Simulation summary

r2SCAN gives an In atom (with a share of the trapped electrons; neighbours O at 2.07, 2.24, 2.25 and 2.36 Å; nearest metal Zn at 2.56 Å; 3.49 Å from the defect) at interstitial H (charge -1; as a hydroxyl; nearest metals Zn at 2.6 Å, In at 2.9 Å, In at 2.9 Å, Ga at 3.0 Å and In at 3.1 Å) in amorphous In-Ga-Zn oxide (In:Ga:Zn = 3:1:1) (remark: a learned potential made the glass; it may ionize in a larger cell; metals trap two of the electrons, and in HSE06 such forms are almost never as stable as charge +1) an additional s electron count in the atom's sphere compared with its defect-free value of 0.15.